First-principles data

[DFT-PBEsol] tetragonal CsBaP (P4/nmm, no. 129): C13 = 12.27 GPa, C33 = 32.58 GPa, C44 = 2.20 GPa, Poisson's ratio (Voigt–Reuss–Hill average) = 0.346
[DFT-PBEsol] hexagonal Ba₂ZnCuP₂ (P-6m2, no. 187): C13 = 33.63 GPa, C33 = 99.00 GPa, C44 = 39.79 GPa, maximum spin magnetic moment on a single atom = 0.021 Bohr magnetons, intraband plasma frequency ω_p (isotropic average) = 2.635 eV, ω_p (basal plane) = 3.130 eV
[DFT (LDA)] Sc2SbSe (P-6m2): C13 = 65.97 GPa, C33 = 158.6 GPa, C44 = 74.55 GPa, Poisson's ratio (Voigt–Reuss–Hill average) = 0.250, polycrystalline longitudinal sound velocity = 5.208 km s⁻¹, polycrystalline transverse sound velocity = 3.006 km s⁻¹
[DFT-PBEsol] hexagonal SrZnOS (P6₃mc, no. 186): C13 = 47.97 GPa, C33 = 93.62 GPa, C44 = 33.61 GPa, Poisson's ratio (Voigt–Reuss–Hill average) = 0.301, polycrystalline longitudinal sound velocity = 5.045 km s⁻¹, polycrystalline transverse sound velocity = 2.694 km s⁻¹
[DFT-PBEsol] tetragonal NbCu₂ (I4/mmm, no. 139): C13 = 149.8 GPa, C33 = 218.9 GPa, C44 = 111.9 GPa, intraband plasma frequency ω_p (isotropic average) = 7.274 eV, ω_p (basal plane) = 7.785 eV, c-axis Drude plasma frequency = 6.128 eV
[DFT-PBEsol] rhombohedral CdZn₃Si₂O₈ (R-3m, no. 166): C13 = 147.6 GPa, C33 = 267.4 GPa, C44 = 55.61 GPa, Poisson's ratio (Voigt–Reuss–Hill average) = 0.354, polycrystalline longitudinal sound velocity = 6.916 km s⁻¹, polycrystalline transverse sound velocity = 3.285 km s⁻¹
[DFT-PBEsol] rhombohedral Mg₂CdSnS₄ (R3m, no. 160): C13 = 53.15 GPa, C33 = 124.5 GPa, C44 = 40.84 GPa, Poisson's ratio (Voigt–Reuss–Hill average) = 0.287, polycrystalline longitudinal sound velocity = 5.362 km s⁻¹, polycrystalline transverse sound velocity = 2.931 km s⁻¹
[DFT-PBEsol] rhombohedral BaRhAg₂ (R3m, no. 160): C13 = 15.17 GPa, C33 = 82.76 GPa, C44 = 4.61 GPa, intraband plasma frequency ω_p (isotropic average) = 4.222 eV, ω_p (basal plane) = 4.885 eV, c-axis Drude plasma frequency = 2.400 eV
[DFT-PBEsol] rhombohedral Sr₂NiGe (R3m, no. 160): C13 = 7.32 GPa, C33 = 33.94 GPa, C44 = 3.76 GPa, intraband plasma frequency ω_p (isotropic average) = 2.676 eV, ω_p (basal plane) = 3.197 eV, c-axis Drude plasma frequency = 1.023 eV
[DFT (LDA)] tetragonal VPd₂Cu (P4/mmm, no. 123): C13 = 179.6 GPa, C33 = 285.7 GPa, C44 = 118.6 GPa, Poisson's ratio (Voigt–Reuss–Hill average) = 0.324, polycrystalline longitudinal sound velocity = 5.648 km s⁻¹, polycrystalline transverse sound velocity = 2.881 km s⁻¹
[DFT-HSE06] tetragonal CsNaCdS₂ (I-4m2, no. 119): C13 = 10.50 GPa, C33 = 32.22 GPa, C44 = 5.09 GPa, Poisson's ratio (Voigt–Reuss–Hill average) = 0.290, polycrystalline longitudinal sound velocity = 3.054 km s⁻¹, polycrystalline transverse sound velocity = 1.660 km s⁻¹
[DFT-PBEsol] trigonal BaPtSO₆ (P312, no. 149): C13 = 62.97 GPa, C33 = 154.7 GPa, C44 = 37.94 GPa, Poisson's ratio (Voigt–Reuss–Hill average) = 0.329, polycrystalline longitudinal sound velocity = 5.358 km s⁻¹, polycrystalline transverse sound velocity = 2.703 km s⁻¹